formula & space group & system & functional & remark & result \\
\hline
Ba$_2$InTaO$_6$ & Fm$\bar{3}$m & hole transport & r2SCAN+SOC & - & Seebeck coefficient S at T = 600 K and doping concentration 1e+18 cm⁻³ 827 μV/K; Seebeck coefficient S at T = 600 K and doping concentration 1e+19 cm⁻³ 628 μV/K; Seebeck coefficient S at T = 600 K and doping concentration 1e+20 cm⁻³ 430 μV/K; Seebeck coefficient S at T = 600 K and doping concentration 1e+21 cm⁻³ 235 μV/K \\
La$_3$SnO$_6$ & Cmc2$_1$ & n-type carriers & r2SCAN+SOC & The undoped crystal's own electrons and holes change the coefficient by 10 μV/K or more up to 10²⁰ per cm³ at 300 K, up to 10²⁰ at 600 K and up to 10²¹ at 900 K, and the second set's often at heavier doping and lower temperature too. Those values, of which some even have their sign reversed, hang on the gap, and on giving electrons and holes the same relaxation time. r2SCAN can close a real gap. HSE06 gives these bands no gap & Seebeck coefficient S at T = 600 K and doping concentration 1e+18 cm⁻³ 0 μV/K; Seebeck coefficient S at T = 600 K and doping concentration 1e+19 cm⁻³ 0 μV/K; Seebeck coefficient S at T = 600 K and doping concentration 1e+20 cm⁻³ -2 μV/K; Seebeck coefficient S at T = 600 K and doping concentration 1e+21 cm⁻³ 4 μV/K \\
ReTeS & F$\bar{4}$3m & hole transport & r2SCAN+SOC & The undoped crystal's own electrons and holes change the coefficient by 10 μV/K or more up to 10¹⁹ per cm³ at 300 K, up to 10¹⁹ at 600 K and up to 10²⁰ at 900 K, and the second set's often at heavier doping and lower temperature too. Those values hang on the gap, and on giving electrons and holes the same relaxation time. r2SCAN usually makes a gap too narrow. HSE06 gives these bands a gap of 0.43 eV & Seebeck coefficient S at T = 600 K and doping concentration 1e+18 cm⁻³ 99 μV/K; Seebeck coefficient S at T = 600 K and doping concentration 1e+19 cm⁻³ 133 μV/K; Seebeck coefficient S at T = 600 K and doping concentration 1e+20 cm⁻³ 134 μV/K \\
Sr$_2$Zn$_2$As$_3$ & C2/m & n-type carriers & r2SCAN+SOC & The undoped crystal's own electrons and holes change the coefficient by 10 μV/K or more up to 10¹⁹ per cm³ at 600 K and up to 10²⁰ at 900 K, and the second set's often at heavier doping and lower temperature too. Those values hang on the gap, and on giving electrons and holes the same relaxation time. r2SCAN usually makes a gap too narrow. HSE06 gives these bands a gap of 0.65 eV & Seebeck coefficient S at T = 600 K and doping concentration 1e+18 cm⁻³ -116 μV/K; Seebeck coefficient S at T = 600 K and doping concentration 1e+19 cm⁻³ -300 μV/K; Seebeck coefficient S at T = 600 K and doping concentration 1e+20 cm⁻³ -153 μV/K; Seebeck coefficient S at T = 600 K and doping concentration 1e+21 cm⁻³ -21 μV/K \\
Sr2Cu2ZnO2Se2 & I4/mmm & holes & HSE06+SOC & - & Seebeck coefficient S at T = 600 K and doping concentration 1e+18 cm⁻³ 648 μV/K; Seebeck coefficient S at T = 600 K and doping concentration 1e+19 cm⁻³ 451 μV/K; Seebeck coefficient S at T = 600 K and doping concentration 1e+20 cm⁻³ 261 μV/K; Seebeck coefficient S at T = 600 K and doping concentration 1e+21 cm⁻³ 107 μV/K \\
C$_6$H$_8$BKN$_4$ & Cmc2$_1$ & n-type carriers & HSE06+SOC & - & Seebeck coefficient S at T = 600 K and doping concentration 1e+18 cm⁻³ -666 μV/K; Seebeck coefficient S at T = 600 K and doping concentration 1e+19 cm⁻³ -468 μV/K; Seebeck coefficient S at T = 600 K and doping concentration 1e+20 cm⁻³ -272 μV/K; Seebeck coefficient S at T = 600 K and doping concentration 1e+21 cm⁻³ -96 μV/K \\
Sr2Al2SiO7 & P21 & holes & HSE06+SOC & The holes are so heavy that they may hop rather than move in bands, which the calculation assumes & Seebeck coefficient S at T = 600 K and doping concentration 1e+18 cm⁻³ 781 μV/K; Seebeck coefficient S at T = 600 K and doping concentration 1e+19 cm⁻³ 582 μV/K; Seebeck coefficient S at T = 600 K and doping concentration 1e+20 cm⁻³ 384 μV/K; Seebeck coefficient S at T = 600 K and doping concentration 1e+21 cm⁻³ 186 μV/K \\
GaAlO$_3$ & Pna2$_1$ & hole transport & HSE06+SOC & The holes are so heavy that they may hop rather than move in bands, which the calculation assumes & Seebeck coefficient S at T = 600 K and doping concentration 1e+18 cm⁻³ 823 μV/K; Seebeck coefficient S at T = 600 K and doping concentration 1e+19 cm⁻³ 624 μV/K; Seebeck coefficient S at T = 600 K and doping concentration 1e+20 cm⁻³ 426 μV/K; Seebeck coefficient S at T = 600 K and doping concentration 1e+21 cm⁻³ 226 μV/K \\
Ca$_6$ZrS$_8$ & Fm$\bar{3}$m & hole transport & HSE06+SOC & - & Seebeck coefficient S at T = 600 K and doping concentration 1e+18 cm⁻³ 680 μV/K; Seebeck coefficient S at T = 600 K and doping concentration 1e+19 cm⁻³ 482 μV/K; Seebeck coefficient S at T = 600 K and doping concentration 1e+20 cm⁻³ 290 μV/K; Seebeck coefficient S at T = 600 K and doping concentration 1e+21 cm⁻³ 129 μV/K \\
YCuS2 & P212121 & electrons & r2SCAN+SOC & - & Seebeck coefficient S at T = 600 K and doping concentration 1e+18 cm⁻³ -542 μV/K; Seebeck coefficient S at T = 600 K and doping concentration 1e+19 cm⁻³ -346 μV/K; Seebeck coefficient S at T = 600 K and doping concentration 1e+20 cm⁻³ -172 μV/K; Seebeck coefficient S at T = 600 K and doping concentration 1e+21 cm⁻³ -93 μV/K \\
SrSi$_7$P$_{10}$ & P1 & hole transport & r2SCAN+SOC & The undoped crystal's own electrons and holes change the coefficient by 10 μV/K or more up to 10¹⁹ per cm³ at 900 K, and the second set's often at heavier doping and lower temperature too. Those values hang on the gap, and on giving electrons and holes the same relaxation time. r2SCAN usually makes a gap too narrow. HSE06 gives these bands a gap of 1.36 eV & Seebeck coefficient S at T = 600 K and doping concentration 1e+18 cm⁻³ 668 μV/K; Seebeck coefficient S at T = 600 K and doping concentration 1e+19 cm⁻³ 470 μV/K; Seebeck coefficient S at T = 600 K and doping concentration 1e+20 cm⁻³ 273 μV/K; Seebeck coefficient S at T = 600 K and doping concentration 1e+21 cm⁻³ 85 μV/K \\
BaLa$_2$In$_2$S$_7$ & Pbam & n-type carriers & HSE06+SOC & - & Seebeck coefficient S at T = 600 K and doping concentration 1e+18 cm⁻³ -427 μV/K; Seebeck coefficient S at T = 600 K and doping concentration 1e+19 cm⁻³ -237 μV/K; Seebeck coefficient S at T = 600 K and doping concentration 1e+20 cm⁻³ -106 μV/K \\
Y$_3$AlO$_6$ & Cmc2$_1$ & hole transport & r2SCAN+SOC & - & Seebeck coefficient S at T = 600 K and doping concentration 1e+18 cm⁻³ 720 μV/K; Seebeck coefficient S at T = 600 K and doping concentration 1e+19 cm⁻³ 522 μV/K; Seebeck coefficient S at T = 600 K and doping concentration 1e+20 cm⁻³ 324 μV/K; Seebeck coefficient S at T = 600 K and doping concentration 1e+21 cm⁻³ 130 μV/K \\
BaSr$_5$S$_6$ & C2/m & n-type carriers & r2SCAN+SOC & - & Seebeck coefficient S at T = 600 K and doping concentration 1e+18 cm⁻³ -588 μV/K; Seebeck coefficient S at T = 600 K and doping concentration 1e+19 cm⁻³ -391 μV/K; Seebeck coefficient S at T = 600 K and doping concentration 1e+20 cm⁻³ -201 μV/K; Seebeck coefficient S at T = 600 K and doping concentration 1e+21 cm⁻³ -58 μV/K \\
Y$_3$Rh$_9$Sn$_3$Si$_2$ & P$\bar{6}$2m & hole transport & r2SCAN+SOC & The undoped crystal's own electrons and holes change the coefficient by 10 μV/K or more up to 10²¹ per cm³ at 300 K, up to 10²¹ at 600 K and up to 10²¹ at 900 K, and the second set's often at heavier doping and lower temperature too. Those values, of which some even have their sign reversed, hang on the overlap, and on giving electrons and holes the same relaxation time. HSE06 gives these bands no gap & Seebeck coefficient S at T = 600 K and doping concentration 1e+18 cm⁻³ -11 μV/K; Seebeck coefficient S at T = 600 K and doping concentration 1e+19 cm⁻³ -11 μV/K; Seebeck coefficient S at T = 600 K and doping concentration 1e+20 cm⁻³ -9 μV/K; Seebeck coefficient S at T = 600 K and doping concentration 1e+21 cm⁻³ 10 μV/K \\
Ca$_3$In$_2$P$_4$ & Pnnm & hole transport & HSE06+SOC & - & Seebeck coefficient S at T = 600 K and doping concentration 1e+18 cm⁻³ 486 μV/K; Seebeck coefficient S at T = 600 K and doping concentration 1e+19 cm⁻³ 294 μV/K; Seebeck coefficient S at T = 600 K and doping concentration 1e+20 cm⁻³ 142 μV/K; Seebeck coefficient S at T = 600 K and doping concentration 1e+21 cm⁻³ 62 μV/K \\
Ag$_2$CuAsS$_4$ & I$\bar{4}$ & n-type carriers & r2SCAN+SOC & The undoped crystal's own electrons and holes change the coefficient by 10 μV/K or more up to 10¹⁸ per cm³ at 600 K and up to 10¹⁹ at 900 K, and the second set's often at heavier doping and lower temperature too. Those values hang on the gap, and on giving electrons and holes the same relaxation time. r2SCAN usually makes a gap too narrow. HSE06 gives these bands a gap of 1.34 eV & Seebeck coefficient S at T = 600 K and doping concentration 1e+18 cm⁻³ -356 μV/K; Seebeck coefficient S at T = 600 K and doping concentration 1e+19 cm⁻³ -195 μV/K; Seebeck coefficient S at T = 600 K and doping concentration 1e+20 cm⁻³ -125 μV/K; Seebeck coefficient S at T = 600 K and doping concentration 1e+21 cm⁻³ -76 μV/K \\
AgVTeO$_6$ & P$\bar{3}$1c & hole transport & r2SCAN+SOC & The undoped crystal's own electrons and holes change the coefficient by 10 μV/K or more up to 10¹⁹ per cm³ at 300 K, up to 10²⁰ at 600 K and up to 10²¹ at 900 K, and the second set's often at heavier doping and lower temperature too. Those values, of which some even have their sign reversed, hang on the gap, and on giving electrons and holes the same relaxation time. r2SCAN usually makes a gap too narrow. HSE06 gives these bands a gap of 1.08 eV & Seebeck coefficient S at T = 600 K and doping concentration 1e+18 cm⁻³ -59 μV/K; Seebeck coefficient S at T = 600 K and doping concentration 1e+19 cm⁻³ -43 μV/K; Seebeck coefficient S at T = 600 K and doping concentration 1e+20 cm⁻³ 109 μV/K; Seebeck coefficient S at T = 600 K and doping concentration 1e+21 cm⁻³ 152 μV/K \\
K$_2$Cu$_2$GeS$_4$ & P2/c & hole transport & r2SCAN+SOC & - & Seebeck coefficient S at T = 600 K and doping concentration 1e+18 cm⁻³ 792 μV/K; Seebeck coefficient S at T = 600 K and doping concentration 1e+19 cm⁻³ 594 μV/K; Seebeck coefficient S at T = 600 K and doping concentration 1e+20 cm⁻³ 396 μV/K; Seebeck coefficient S at T = 600 K and doping concentration 1e+21 cm⁻³ 196 μV/K \\
MgZn2S3 & Cmc21 & holes & r2SCAN+SOC & - & Seebeck coefficient S at T = 600 K and doping concentration 1e+18 cm⁻³ 707 μV/K; Seebeck coefficient S at T = 600 K and doping concentration 1e+19 cm⁻³ 509 μV/K; Seebeck coefficient S at T = 600 K and doping concentration 1e+20 cm⁻³ 314 μV/K; Seebeck coefficient S at T = 600 K and doping concentration 1e+21 cm⁻³ 139 μV/K \\
SrCaMo2O8 & I-4m2 & electrons & r2SCAN+SOC & - & Seebeck coefficient S at T = 600 K and doping concentration 1e+18 cm⁻³ -613 μV/K; Seebeck coefficient S at T = 600 K and doping concentration 1e+19 cm⁻³ -416 μV/K; Seebeck coefficient S at T = 600 K and doping concentration 1e+20 cm⁻³ -224 μV/K; Seebeck coefficient S at T = 600 K and doping concentration 1e+21 cm⁻³ -74 μV/K \\
Ba$_5$Au$_2$O$_8$ & I4/mmm & n-type carriers & HSE06+SOC & - & Seebeck coefficient S at T = 600 K and doping concentration 1e+18 cm⁻³ -517 μV/K; Seebeck coefficient S at T = 600 K and doping concentration 1e+19 cm⁻³ -321 μV/K; Seebeck coefficient S at T = 600 K and doping concentration 1e+20 cm⁻³ -145 μV/K; Seebeck coefficient S at T = 600 K and doping concentration 1e+21 cm⁻³ -34 μV/K \\
Ag$_2$SnF$_6$ & P4$_2$/mnm & hole transport & HSE06+SOC & The holes are so heavy that they may hop rather than move in bands, which the calculation assumes & Seebeck coefficient S at T = 600 K and doping concentration 1e+18 cm⁻³ 838 μV/K; Seebeck coefficient S at T = 600 K and doping concentration 1e+19 cm⁻³ 639 μV/K; Seebeck coefficient S at T = 600 K and doping concentration 1e+20 cm⁻³ 441 μV/K; Seebeck coefficient S at T = 600 K and doping concentration 1e+21 cm⁻³ 241 μV/K \\
BaMg$_2$Ge$_2$ & I4/mmm & hole transport & HSE06+SOC & - & Seebeck coefficient S at T = 600 K and doping concentration 1e+18 cm⁻³ -4 μV/K; Seebeck coefficient S at T = 600 K and doping concentration 1e+19 cm⁻³ -4 μV/K; Seebeck coefficient S at T = 600 K and doping concentration 1e+20 cm⁻³ 1 μV/K; Seebeck coefficient S at T = 600 K and doping concentration 1e+21 cm⁻³ 24 μV/K \\